Calculated properties

| compound | symmetry | case | theory | remark | result |
|---|---|---|---|---|---|
| W3Mo2N5 | Cm | +1% biaxial strain in the (100) plane | DFT-r2SCAN | - | density of states within about 0.2 eV of the Fermi energy 0.499 states/eV per atom; strain-induced change in total energy 3.438 meV atom⁻¹; mean in-plane normal stress in the tension-positive convention 5.371 GPa |
| In2Al2AsPSb2 | Pmm2 | -4.5% uniaxial strain along [100] | PBE0 | doubtful: the run may have ended in a false, metastable or unconverged electronic or spin state | calculated lowest direct bandgap 0.508 eV |